At the r2SCAN+rVV10 level, tetragonal (P42/nmc) Hf0.5Zr0.5O2 with Sc on 18.8% of the cation sites and compensating vacancies on 4.69% of the O sites (stress-free, one quasi-random Hf13Zr13Sc6O61 cell) (remark: the tetragonal cell is distorted, and is tetragonal only on average; nearer to cubic than to tetragonal) shows a crystallographic density of 7.522 g/cm³ and an effective polar-mode frequency of 259 1/cm.
At the r2SCAN+rVV10 level, the P21/c monoclinic phase of Hf₀.₅Zr₀.₅O₂ with Y dopants on 12.5% of cation sites and W co-dopants on 6.25% (no applied stress, one SQS realization with cell contents Hf₁₃Zr₁₃Y₄W₂O₆₄) shows a crystallographic density of 7.784 g/cm³ and an effective polar-mode frequency of 334 1/cm.